Simulation summary

| Compound | Space group | Case | Method | Electron work function [eV] |
|---|---|---|---|---|
| (101) ThCr2Si2-type BaRu2As2 surface | I4/mmm | 7.9 Å thin film | DFT-r2SCAN | 4.2 |
| CoPt | - | (001)-oriented film, thickness ≈ 9 Å, indexed as {311} in the underlying cubic cell | DFT-PBEsol | 5.4 |